{"formula": "TiMoSe4", "sg": "P-6m2", "xc": "DFT (LDA)", "lowest zone-centre optic mode frequency (negative when imaginary) [1/cm]": 23.80}
{"formula": "YInO3", "sg": "Pnma", "case": "+0.75% shear strain between [001] and [010]", "xc": "DFT-PBEsol", "lowest zone-centre optic mode frequency (negative when imaginary) [1/cm]": 29.45, "relative permittivity ε_r (electronic contribution, averaged over directions)": 4.664, "mean long-wavelength refractive index": 2.160}
{"formula": "Cd2OTe", "sg": "I-42d, no. 122", "xc": "SevenNet-l3i5 (machine-learned potential)", "lowest zone-centre optic mode frequency (negative when imaginary) [1/cm]": 36.74}
{"formula": "SrTe2", "sg": "C2/c", "xc": "DFT (r2SCAN)", "lowest zone-centre optic mode frequency (negative when imaginary) [1/cm]": 37.92, "orientation-averaged phonon thermal conductivity at 300 K [W/mK]": 0.961, "directionally averaged lattice thermal conductivity at 300 K without isotope scattering [W/mK]": 0.964}
{"formula": "Lu2NiZn", "sg": "Amm2, no. 38", "xc": "SevenNet-l3i5 (machine-learned potential)", "lowest zone-centre optic mode frequency (negative when imaginary) [1/cm]": 61.57}
{"formula": "Cl2HK", "sg": "I4/mcm, no. 140", "xc": "SevenNet-0 (machine-learned potential)", "lowest zone-centre optic mode frequency (negative when imaginary) [1/cm]": -836.9}
{"formula": "MgHfN2", "sg": "R-3m", "xc": "DFT-PBEsol", "lowest zone-centre optic mode frequency (negative when imaginary) [1/cm]": 163.5}
{"formula": "Cl2GaI", "sg": "C2/m, no. 12", "case": "1.5 GPa", "xc": "rVV10", "lowest zone-centre optic mode frequency (negative when imaginary) [1/cm]": 28.81}
{"formula": "B4Ca2Co4NO", "sg": "Cmmm, no. 65", "case": "uniaxial strain ∥ [100]: +2.4%, transverse dimensions constant", "xc": "DFT (r2SCAN)", "lowest zone-centre optic mode frequency (negative when imaginary) [1/cm]": 167.1}
{"formula": "AsGa5P2Sb2", "sg": "R3m, no. 160", "xc": "PET-MAD-S 1.6 (machine-learned potential)", "lowest zone-centre optic mode frequency (negative when imaginary) [1/cm]": 39.65, "orientation-averaged phonon thermal conductivity at 300 K [W/mK]": 18.95, "lattice thermal conductivity κ_⊥ (normal to c) at 300 K [W/mK]": 22.04, "lattice thermal conductivity κ_L along c at 300 K [W/mK]": 12.75, "directionally averaged lattice thermal conductivity at 300 K without isotope scattering [W/mK]": 19.36}
{"formula": "AgCuIn2Se2Te2", "sg": "P1, no. 1", "case": "[010]–[100] shear strain: +1.5%", "xc": "DFT (r2SCAN)", "lowest zone-centre optic mode frequency (negative when imaginary) [1/cm]": 39.96}
{"formula": "Ca5Se4Te", "sg": "Immm, no. 71", "xc": "DFT-PBEsol", "lowest zone-centre optic mode frequency (negative when imaginary) [1/cm]": 65.62, "relative permittivity ε_r (electronic contribution, averaged over directions)": 6.083, "mean long-wavelength refractive index": 2.466}
{"formula": "zirconium diphosphide", "sg": "P6/mmm, no. 191", "xc": "HISS", "lowest zone-centre optic mode frequency (negative when imaginary) [1/cm]": 91.50}
{"formula": "Ca5SrTe6", "sg": "C2/m, no. 12", "xc": "PET-OMat-S (machine-learned potential)", "lowest zone-centre optic mode frequency (negative when imaginary) [1/cm]": 67.51, "orientation-averaged phonon thermal conductivity at 300 K [W/mK]": 4.786, "directionally averaged lattice thermal conductivity at 300 K without isotope scattering [W/mK]": 4.876}
{"formula": "CdLa2O2", "sg": "I4/mmm, no. 139", "xc": "DFT (r2SCAN)", "lowest zone-centre optic mode frequency (negative when imaginary) [1/cm]": 64.21}
{"formula": "CRu3Ti", "sg": "Pm-3m, no. 221", "xc": "optB86b-vdW", "lowest zone-centre optic mode frequency (negative when imaginary) [1/cm]": 117.8}
{"formula": "AgCu2Ga", "sg": "P4/mmm, no. 123", "case": "in the RhCu2Ga lattice", "xc": "DFT (r2SCAN)", "remark": "doubtful: differences from other cells or methods may come from unequal k-meshes, smearings or other settings", "lowest zone-centre optic mode frequency (negative when imaginary) [1/cm]": 109.2}
{"formula": "AuI2Na3", "sg": "I4/mmm, no. 139", "xc": "DFT (LDA)", "lowest zone-centre optic mode frequency (negative when imaginary) [1/cm]": 13.53, "relative permittivity ε_r (electronic contribution, averaged over directions)": 4.487, "mean long-wavelength refractive index": 2.118, "optical anisotropy Δn (n_e − n_o)": -0.024}
{"formula": "ferroelectric LiNbO3", "sg": "R3c", "case": "+1% biaxial strain in the (11-20) plane, other dimensions held", "xc": "PET-OMat-S (machine-learned potential)", "lowest zone-centre optic mode frequency (negative when imaginary) [1/cm]": 138.8}
{"formula": "Ba2InO6P", "sg": "Fm-3m, no. 225", "case": "(001) plane strained biaxially by +0.75%", "xc": "hybrid DFT (HSE06)", "lowest zone-centre optic mode frequency (negative when imaginary) [1/cm]": 139.2}
{"formula": "MgPtPd2", "sg": "P4/mmm", "xc": "DFT-PBEsol", "lowest zone-centre optic mode frequency (negative when imaginary) [1/cm]": 129.8}
{"formula": "AlC2Mo2Ti MAX phase", "xc": "SevenNet-0 (machine-learned potential)", "lowest zone-centre optic mode frequency (negative when imaginary) [1/cm]": 39.45}
{"formula": "Be3Hg2Se3Te2", "sg": "Cm, no. 8", "xc": "DFT (r2SCAN)", "lowest zone-centre optic mode frequency (negative when imaginary) [1/cm]": 12.15}
{"formula": "Al5N2P3", "sg": "R3m, no. 160", "xc": "hybrid DFT (HSE06)", "lowest zone-centre optic mode frequency (negative when imaginary) [1/cm]": 77.92}